Calculated properties

tetragonal HfO$_{2}$ in P42/nmc with Gd at 12.5% and Ge at 6.25% of the cation sites and O vacancies at 3.12% of the O sites for charge neutrality, unstressed, disorder represented by a single Hf$_{26}$Gd$_{4}$Ge$_{2}$O$_{62}$ quasirandom cell / DFT (LDA) (remark: the same calculation in r2SCAN+rVV10 missed its lab check; the tetragonal cell is distorted, and is tetragonal only on average) / energy relative to the polar orthorhombic Pca2_1 phase -51.9 meV per formula unit